DFT results

formula	space group	case	functional	result
monoclinic ordered Hf0.5Ti0.5Si	P21/m, #11	-	MACE-MPA-0 (machine-learned potential)	atomic volume 16.0 Å^3/atom
RbCuTe	P4/nmm	Zn substituting for Cu, under +1% of biaxial strain in the (001) plane, 12.5% Zn	DFT (PBE)	lattice parameter a 4.769 angstrom; cell parameter along the c axis 8.079 angstrom; doped-site bond distance d_avg, averaged over the 4 nearest neighbours 2.797 angstrom; ΔV/V (per-atom volumes) 0.182 %